Formula	Space group	Method	Polycrystalline shear modulus in the Voigt-Reuss-Hill approximation [GPa]	Young's modulus (Voigt–Reuss–Hill average) [GPa]	Stiffness matrix element C11 [GPa]	Stiffness matrix element C12 [GPa]	Stiffness matrix element C13 [GPa]	Stiffness matrix element C33 [GPa]
Hf3AgGa2	P4/mmm	PET-OMat-S (machine-learned potential)	38.15	102.5	148.0	77.79	97.10	138.1